First-principles data

Formula; Symmetry; System; Functional; Remark; eQV_zz/h at the ⁷⁵As nucleus [MHz]; net spin within the atom's Voronoi cell [electrons]
zinc-blende GaAs; F-43m; W on Ga's site, charge 0, spin 1/2, about D2d symmetry, nucleus: As with 4 Ga at 2.45 to 2.46 Å, 4.7 Å from the atom with the most spin, mean of 4 alike; DD-PBE0 on HSE06 geometries; the ground state is unsure; -3.66; 0.001